Simulation summary

compound	space group	functional	result
BaRh4Al4	P4/nmm	r2SCAN+rVV10	density 7.04 g/cm^3; formation energy ΔEcp relative to the most competing phases 70 meV atom⁻¹; crystal binding energy relative to isolated atoms 5.46 eV per atom; DOS at the Fermi level 0.21 per eV per atom
Sc2Hf3Sb3	Cmcm	r²SCAN	density 9.43 g/cm^3; crystal binding energy relative to isolated atoms 4.99 eV per atom; DOS at the Fermi level 0.68 per eV per atom
InRh(BO3)2	R-3	r²SCAN	total magnetic moment per atom 0.0 μ_B/atom
ZrGeO3	P21/c	r²SCAN	density 5.02 g/cm^3; crystal binding energy relative to isolated atoms 6.35 eV per atom